DD-RSH-CAM run on rhombohedral LiNbO3 (#161), S dopant on an O site (remark: this charge state isn't settled) finished: r_min(S–Li), charge state q = -1 = 2.21 Å, S displacement from the ideal lattice site, charge state -1 = 0.41 Å